According to PBEsol, SnRuLa3 (P2_1/m) has a lattice constant a of 5.927 Å, a lattice constant b of 7.235 Å, a lattice constant c of 7.199 Å, a density of 7.485 g/cm³, a mean distance to the nearest neighbour of 2.722 Å and a β of the conventional cell of 113.8 °.
At the PBEsol level, a (11-20)-oriented film of SnAuAs (thickness ≈ 8 Å, indices referred to the ordered cell) shows a lattice constant a of 4.864 Å, a lattice constant b of 6.764 Å, a mean distance to the nearest neighbour of 2.649 Å and a height between the outermost atoms of 5.745 Å.